Computed values

Q: What does HSE06-D3(BJ)//r2SCAN+rVV10 give for the reaction Ge-O-H* + ZnEt2 → Ge-O-ZnEt* + C2H6 (next cycle's ligand exchange; following O-H* + GeCl4 → O-GeCl3* + HCl and then O-GeCl3* + H2O → O-GeCl2(OH)* + HCl and then O-GeCl2(OH)* + H2O → O-GeCl(OH)2* + HCl and then O-GeCl(OH)2* + H2O → O-Ge(OH)3* + HCl; the grafted Ge is bonded to one O of the surface) on α-cristobalite SiO2(101) with 4.9 single silanols per nm² (1.63 nm² cell) (remark: r2SCAN+rVV10 missed its lab check on barriers; other bonds change too)?
A: The reverse barrier (from the adsorbed products) is 1.92 eV.